Formula, Case, Method, Remark, Result
dysprosium-doped wurtzite AlN (8.33% of cation sites), "stress-free, one quasi-random Al44Dy4N48 cell, single domain", DFT (PBEsol), not checked against measurements, "piezoelectric tensor component e33 1.75 C/m2; piezoelectric tensor component e31 -0.68 C/m2; piezoelectric tensor component e15 -0.35 C/m2; e31,f piezoelectric coefficient of a substrate-clamped film -1.34 C/m2"
SiH4 adsorbed on Ru(10-11), -, RPBE//rev-vdW-DF2, "the same calculation in rev-vdW-DF2 missed its lab check; some starts fell apart, so it may be short-lived", chemisorption or physisorption energy (negative if bound) -1.60 eV